DFT results

optB86b-vdW gives bilayer WSSe at the midpoint between AbA/BcB and AbA/CaC stacking (bottom layer S-W-Se, top layer Se-W-S, read upward) (under a vertical pressure of 2 GPa, sites lettered from the bottom, anions in capitals) (remark: not checked against measurements; sensitive to the choice of valence shells) a relative enthalpy ΔH with respect to AbA BcB stacking of 25.73 meV per unit cell and a vertical separation between the closest atomic planes of neighboring layers of 3.137 Å.